Computed values

Calculations on AsCu₃Se₄ in P4̄3m, no. 215 with PET-OMat-S (machine-learned potential) yield a vL (polycrystal) of 3.978 km/s, a shear sound speed (polycrystalline) of 1.748 km/s and a Debye temperature from elastic constants of 209.4 K. In the lab, AsCu3Se4 (I-42m) shows a longitudinal speed of sound of 3.5 km/s (298 K, ultrasound) and a transverse speed of sound of 2.1 km/s (298 K, ultrasound). In the lab, AsCu3Se4 (sphalerite, F-43m) shows a Debye temperature of 169 K.

Calculations on Fe₅Ge in Cmmm, no. 65 with PBEsol (remark: doubtful: it relaxed to a cell whose proportions differ from the given one's by over 8%) yield a vL (polycrystal) of 5.795 km/s, a shear sound speed (polycrystalline) of 3.060 km/s and a Debye temperature from elastic constants of 457.5 K.

Calculations on MgTa3C in Pm-3m with PET-MAD-S 1.6 (machine-learned potential) yield a vL (polycrystal) of 4.939 km/s, a shear sound speed (polycrystalline) of 2.515 km/s and a Debye temperature from elastic constants of 333.5 K.

Calculations on Ga₄GeSe₂Si in I4̄, no. 82 with PBEsol yield a vL (polycrystal) of 4.658 km/s, a shear sound speed (polycrystalline) of 2.635 km/s and a Debye temperature from elastic constants of 305.6 K.